Computed values

Q: What does r2SCAN give for NiPt(CN)6 (No. 225)?
A: The bulk modulus is 63 GPa.